- Ge7Si [C2/m], -0.5% biaxial strain in the (001) plane: GFN1-xTB (tight binding) mean atomic volume 23.9 Å3/atom
- Ge3Si3N8 [Pm]: HSE06@PBE calculated E_gap 4.85 eV